First-principles data

| formula | symmetry | case | functional | remark | result |
|---|---|---|---|---|---|
| Ru4Pt | P-3m1 | -3% biaxial strain in the (0001) plane, other dimensions held | r2SCAN meta-GGA | - | DOS near EF (about ±0.2 eV) 0.808 states/eV per atom; strain-induced change in total energy 67.06 meV atom⁻¹; direction-averaged in-plane stress σip (positive for tension) -27.86 GPa |
| ZrCl3 | P63/mcm | +1.5% uniaxial strain along [1-100], other dimensions held | PBE+D3(BJ) | doubtful | DOS near EF (about ±0.2 eV) 0.387 states/eV per atom |
| Pt2Si | P63/mmc | at 16 GPa | DFT (PBE) | - | DOS near EF (about ±0.2 eV) 0.471 states/eV per atom |
| ilmenite-type silver bismuthate | - | -2.4% equibiaxial strain in (0001) | DFT (PBEsol) | doubtful | DOS near EF (about ±0.2 eV) 0.213 states/eV per atom |
| AlTaCo₆ | No. 123 | - | DFT-LDA | - | DOS near EF (about ±0.2 eV) 1.293 states/eV per atom; spin polarisation of the electronic states near the Fermi level -23.44 %; largest on-site spin moment 0.637 μ_B |
| β-TiPt | - | - | DFT (PBE) | - | DOS near EF (about ±0.2 eV) 1.470 states/eV per atom; ⟨vF⟩ 3.780 10⁵ m/s |
| cubic SFMO | - | at 2 gigapascals | DFT (PBEsol) | doubtful | DOS near EF (about ±0.2 eV) 0.162 states/eV per atom; spin polarisation of the electronic states near the Fermi level -94.45 %; largest on-site spin moment 3.515 μ_B |
| Li2LaIn | Fm-3m | - | r2SCAN meta-GGA | - | DOS near EF (about ±0.2 eV) 0.224 states/eV per atom; ⟨vF⟩ 4.065 10⁵ m/s |
| Pd₃Cu₃Al₂ | No. 166 | at 4 gigapascals | DFT (PBEsol) | - | DOS near EF (about ±0.2 eV) 0.348 states/eV per atom |
| BaPd₂P₂ | No. 123 | at 2 gigapascals | r2SCAN meta-GGA | - | DOS near EF (about ±0.2 eV) 0.235 states/eV per atom |
| HfNbC₂ | No. 187 | - | AM05 | - | DOS near EF (about ±0.2 eV) 0.707 states/eV per atom; ⟨vF⟩ 2.982 10⁵ m/s |
| YZrS₂ | No. 166 | at 12 gigapascals | DFT (PBE) | - | DOS near EF (about ±0.2 eV) 0.429 states/eV per atom; ⟨vF⟩ 7.916 10⁵ m/s |